Calculated properties

At the r2SCAN on HSE06 geometries level, tungsten replacing hafnium (WHf) in ferroelectric orthorhombic hafnium oxide (charge 0, spin 1, about C1 symmetry, nucleus: O with 1 W at 2.04 Å and 2 Hf at 2.13 to 2.14 Å, 2.04 Å from the atom with the most spin) (remark: the electron may be partly the host's own; in a test radical the isotropic part was over 25% off the all-electron value) shows a ¹⁷O A_iso of -2.34 MHz and a uniaxial hyperfine constant b of the oxygen-17 nucleus (A∥ = a + 2b) of 2.15 MHz.

According to HSE06, the lithium-tin pair (LiGa–SnGa) in β-gallium oxide [C2/m] (charge 0, spin 1/2, on the Ga site with 6 O at a mean 2.00 Å and the Ga site with 6 O at a mean 2.00 Å, about C1 symmetry, nucleus: O with 3 Ga at 1.84 to 1.96 Å, 2.98 Å from the atom with the most spin) has a ¹⁷O A_iso of -6.06 MHz, a uniaxial hyperfine constant b of the oxygen-17 nucleus (A∥ = a + 2b) of -4.92 MHz, an e²qQ/h for ¹⁷O of 4.70 MHz, a nuclear quadrupole coupling asymmetry η of 0.43, a spin density integrated over the atom's Voronoi cell of 0.026 electrons and a PAW-sphere s spin population of the atom of 0.001 electrons.

According to DD-PBE0 on HSE06 geometries, Mg on Zr's site next to Ti on Zr's site in monoclinic ZrO2 [P21/c] (charge -1, spin 1/2, about C1 symmetry, nucleus: O with 3 Zr at 2.06 to 2.22 Å, 2.62 Å from the atom with the most spin) (remark: this charge is never the stable one) has a ¹⁷O A_iso of -14.7 MHz, a uniaxial hyperfine constant b of the oxygen-17 nucleus (A∥ = a + 2b) of -12.4 MHz and a spin density integrated over the atom's Voronoi cell of 0.072 electrons.

According to DD-PBE0 on HSE06 geometries, the carbon-fluorine pair (CO–FO) in ordered Hf0.5Zr0.5O2 [Pc] (polar orthorhombic phase, Hf and Zr in alternate (001) planes, charge 0, spin 1/2, on the O site with 1 Hf and 2 Zr at a mean 2.11 Å and the O site with 2 Hf and 2 Zr at a mean 2.19 Å, about C1 symmetry, nucleus: O with 2 Hf at 2.07 to 2.12 Å and 1 Zr at 2.14 Å, 4.3 Å from the atom with the most spin) (remark: this charge is never the stable one) has a ¹⁷O A_iso of -10.7 MHz, a uniaxial hyperfine constant b of the oxygen-17 nucleus (A∥ = a + 2b) of -3.09 MHz, an e²qQ/h for ¹⁷O of 1.74 MHz and a spin density integrated over the atom's Voronoi cell of 0.018 electrons.

According to HSE06, La on Hf's site next to a vacancy of O in HfSiO4 [I41/amd] (charge -2, spin 1/2, about Cs symmetry, nucleus: O with 1 Si at 1.60 Å, 1 Hf at 2.06 Å and 1 La at 2.62 Å, 4.63 Å from the atom with the most spin) has a ¹⁷O A_iso of -7.42 MHz, a uniaxial hyperfine constant b of the oxygen-17 nucleus (A∥ = a + 2b) of -0.79 MHz, an e²qQ/h for ¹⁷O of -3.58 MHz, a nuclear quadrupole coupling asymmetry η of 0.04, a spin density integrated over the atom's Voronoi cell of 0.007 electrons and a PAW-sphere s spin population of the atom of 0.001 electrons.

According to DD-PBE0 on HSE06 geometries, Zr on Al's site next to Zr on Al's site in alpha-Al2O3 [R-3c] (charge -1, spin 1/2, about Ci symmetry, nucleus: O with 2 Al at 1.74 to 1.83 Å and 2 Zr at 2.09 to 2.12 Å, 2.09 Å from the atom with the most spin, mean of 2 alike) has a ¹⁷O A_iso of 1.90 MHz, a uniaxial hyperfine constant b of the oxygen-17 nucleus (A∥ = a + 2b) of -3.70 MHz, an e²qQ/h for ¹⁷O of -2.29 MHz and a spin density integrated over the atom's Voronoi cell of 0.048 electrons.